DFT results

formula	symmetry	case	functional	remark	work function [eV]
tetragonal Nb2S	P4/nmm, No. 129	(100) slab, 6.7-Å-thick slab	DFT (LDA)	-	4.0
trigonal Cu3In2	P-3m1, No. 164	(0001) slab, 10.8-Å-thick slab	DFT (r2SCAN)	-	4.1
Fe3Pt2Ni	P4/mmm	(110) surface, 5.6 Å film	DFT-PBEsol	-	5.1
hexagonal NbAuSe2	P63/mmc, No. 194	(11-20) slab, 8.5-Å-thick slab	hybrid DFT (HSE06)	doubtful	4.4
LuFe4Ge2	-	thin film exposing the (100) face, ≈10 Å thick, Ge → Si substitution at the outermost Ge sites	DFT-PBEsol	-	4.6
Cu2Sb-type MnAlGe	P4/nmm, No. 129	(100) slab, 3.8-Å-thick slab	DFT-PBEsol	-	4.5
Ti2RhSi2	P4/mbm	(100) surface, 9.1 Å film	DFT-PBEsol	-	4.2
orthorhombic ScTe3	Cmcm, No. 63	two-dimensional crystal, 2-layer-thick film	HSE06+D3(BJ)	-	4.8
rhombohedral BaSrF2	R-3m, No. 166	(11-20) slab, 6.6-Å-thick slab	DFT (r2SCAN)	-	2.1
hexagonal Nb2IrCo3	P63/mmc, No. 194	(10-10) slab, 12.3-Å-thick slab	hybrid DFT (HSE06)	-	4.2
Mn3Ga2Al2	-	thin film exposing the (100) face, thickness: approx. 8 Å, indexing: ordered cell, substitution: In for outermost Al	hybrid DFT (HSE06)	doubtful	4.5
tetragonal MgSc4Ag5	P4/mmm, No. 123	(101) slab, 9.8-Å-thick slab	hybrid DFT (HSE06)	-	3.6
LaPdIn4	Cmcm	(110) surface, 8.8 Å film	HISS	-	3.7
tetragonal IrPt	P4/nmm, No. 129	(100) slab, 9.6-Å-thick slab	r²SCAN+SOC	-	5.1
tetragonal TiNb2Mo3	P4/mmm, No. 123	(101) slab, 12.0-Å-thick slab	r²SCAN+SOC	-	3.6
V2RhPt3	Pmm2	(110) surface, 4.4 Å film	DFT-PBEsol	-	5.1
tetragonal Ta4Nb5	I4/mmm, No. 139	(100) slab, 14.7-Å-thick slab	hybrid DFT (HSE06)	-	3.5
orthorhombic ZrNbSb	Pnma, No. 62	(100) slab, 3.7-Å-thick slab	DFT-PBEsol	-	3.7
Ni2AuGa	-	thin film exposing the (100) face, around 9 Å in thickness, indices relative to the ordered structure's axes	hybrid DFT (HSE06)	-	4.2
zircon-type EuCrO4	-	(100) slab, 7.3-Å-thick slab	DFT (r2SCAN)	-	4.8
orthorhombic SrPtO3	Cmcm, No. 63	(110) slab, 9.2-Å-thick slab	DFT-PBEsol	-	4.5
trigonal Ir2CoAl	P3m1, No. 156	(11-20) slab, 4.1-Å-thick slab	DFT (r2SCAN)	doubtful	4.5
MnRh2Al3	P4/mmm	(101) surface, 11.2 Å film	DFT-PBEsol	-	4.2
monoclinic Pt3AgCu8	C2/m, No. 12	(001) slab, 19.2-Å-thick slab	vdW-DF2	doubtful: the cells may differ in a second way, such as a distortion that only some of them made, so their differences needn't come from the stated change	5.3